According to PBE+D3(BJ), WSSe [P3m1] has an energy relative to the P63mc order of 4.143 meV/atom.